Calculated properties

We ran ωB97M-V//ωB97X-D3(BJ) on the gas-phase reaction EtCpRh(CO)2 + N2H4 → Rh(NH2NH)(CO)2 + EtCpH (EtCpH: 1-ethylcyclopentadiene) and found that its Eckart tunneling factor at the highest transition state (100 °C) is 1.1, its Eckart tunneling factor at the highest transition state (200 °C) is 1.1, its Eckart tunneling factor at the highest transition state (300 °C) is 1.1 and its Eckart tunneling factor at the highest transition state (400 °C) is 1.
When the vapor-phase oxidative addition (OA) step RhCl3 + CH3CH2I → Rh(C2H5)Cl3I is calculated with ωB97M-V//ωB97X-D3(BJ), the Eckart tunneling factor at the highest transition state (100 °C, triplet path) is 1.1, the Eckart tunneling factor at the highest transition state (200 °C, triplet path) is 1, the Eckart tunneling factor at the highest transition state (300 °C, triplet path) is 1 and the Eckart tunneling factor at the highest transition state (400 °C, triplet path) is 1.
When the gas-phase ligand-exchange reaction SnH3(CH3) + SiH4 → SnH4 + SiH3CH3 is calculated with ωB97M-V//ωB97X-D3(BJ), the Eckart tunneling factor at the highest transition state (100 °C) is 1.2, the Eckart tunneling factor at the highest transition state (200 °C) is 1.1, the Eckart tunneling factor at the highest transition state (300 °C) is 1.1 and the Eckart tunneling factor at the highest transition state (400 °C) is 1.1.
We ran ωB97M-V//ωB97X-D3(BJ) on the gas-phase protolysis B(CH3)(NH2)2 + NH3 → B(NH2)3 + CH4 and found that its Eckart tunneling factor at the highest transition state (100 °C) is 12, its Eckart tunneling factor at the highest transition state (200 °C) is 3.4, its Eckart tunneling factor at the highest transition state (300 °C) is 2.2 and its Eckart tunneling factor at the highest transition state (400 °C) is 1.7.
When the homogeneous gas-phase protolytic reaction between Ta(OH)2F3 and H2O producing Ta(OH)3F2 and HF is calculated with ωB97M-V//ωB97X-D3(BJ), the Eckart tunneling factor at the highest transition state (100 °C) is 1, the Eckart tunneling factor at the highest transition state (200 °C) is 1, the Eckart tunneling factor at the highest transition state (300 °C) is 1 and the Eckart tunneling factor at the highest transition state (400 °C) is 1.
When the homogeneous gas-phase protolytic reaction between Sn(CH3)2F2 and HF producing Sn(CH3)F3 and CH4 is calculated with ωB97M-V//ωB97X-D3(BJ), the Eckart tunneling factor at the highest transition state (100 °C) is 2.5, the Eckart tunneling factor at the highest transition state (200 °C) is 1.7, the Eckart tunneling factor at the highest transition state (300 °C) is 1.4 and the Eckart tunneling factor at the highest transition state (400 °C) is 1.3.
We ran ωB97M-V//ωB97X-D3(BJ) on the gas-phase protolysis of cyclopentadienylindium(I) with CH3CH2OH to In(CH3CH2O) + CpH and found that its Eckart tunneling factor at the highest transition state (100 °C) is 1, its Eckart tunneling factor at the highest transition state (200 °C) is 1, its Eckart tunneling factor at the highest transition state (300 °C) is 1 and its Eckart tunneling factor at the highest transition state (400 °C) is 1.
When the gas-phase abstraction Al(CH3CH(CH3)O)(CH3)2 + CF3 → Al(CH3CH(CH2)O)(CH3)2 + CHF3 is calculated with ωB97M-V//ωB97X-D3(BJ), the Eckart tunneling factor at the highest transition state (100 °C) is 5.9, the Eckart tunneling factor at the highest transition state (200 °C) is 3.1, the Eckart tunneling factor at the highest transition state (300 °C) is 2.2 and the Eckart tunneling factor at the highest transition state (400 °C) is 1.8.
We ran ωB97M-V//ωB97X-D3(BJ) on the gas-phase oxidative addition Rh(hfac)(CO)2 + H2O → RhH(hfac)(OH)(CO)2 (hfac: hexafluoroacetylacetonate) and found that its Eckart tunneling factor at the highest transition state (100 °C) is 2.9, its Eckart tunneling factor at the highest transition state (200 °C) is 1.8, its Eckart tunneling factor at the highest transition state (300 °C) is 1.5 and its Eckart tunneling factor at the highest transition state (400 °C) is 1.3.
We ran ωB97M-V//ωB97X-D3(BJ) on the gas-phase abstraction Ti(N(CH3)2)2Cl2 + SiH3 → Ti(N(CH3)2)2Cl + SiH3Cl and found that its Eckart tunneling factor at the highest transition state (100 °C) is 1, its Eckart tunneling factor at the highest transition state (200 °C) is 1, its Eckart tunneling factor at the highest transition state (300 °C) is 1 and its Eckart tunneling factor at the highest transition state (400 °C) is 1.
We ran ωB97M-V//ωB97X-D3(BJ) on the gas-phase abstraction Ir(EtCp)(CO)2 + NH2 → Ir(cyclo[C(CHCH3)CHCHCHCH])(CO)2 + NH3 and found that its Eckart tunneling factor at the highest transition state (100 °C) is 6.4, its Eckart tunneling factor at the highest transition state (200 °C) is 3.2, its Eckart tunneling factor at the highest transition state (300 °C) is 2.2 and its Eckart tunneling factor at the highest transition state (400 °C) is 1.8.
When the gas-phase addition Nb((CH3)3CN)(N(CH3)2)3 + BCl3 → Nb(BCl2NC(CH3)3)(N(CH3)2)3Cl is calculated with ωB97M-V//ωB97X-D3(BJ), the Eckart tunneling factor at the highest transition state (100 °C) is 1, the Eckart tunneling factor at the highest transition state (200 °C) is 1, the Eckart tunneling factor at the highest transition state (300 °C) is 1 and the Eckart tunneling factor at the highest transition state (400 °C) is 1.